First-principles data

baddeleyite-type HfO2, P_O, charge +2, spin 1/2, on the O site with 3 Hf at a mean 2.08 Å, about C1 symmetry, nucleus: Hf with 6 O at 2.04 to 2.20 Å and 1 P at 2.50 Å, 2.5 Å from the atom with the most spin by PBEsol on HSE06 geometries (remark: this charge is never the stable one; the isotropic part lacks core polarization) => ¹⁷⁷Hf Fermi contact hyperfine interaction 7.02 MHz, dipolar ¹⁷⁷Hf hyperfine coupling constant T (A∥ = a_iso + 2T) 4.56 MHz